First-principles data

| Formula | Symmetry | Theory | Formation energy [eV/atom] |
|---|---|---|---|
| SrFe2O5 | Pbam | r2SCAN | -2.0 |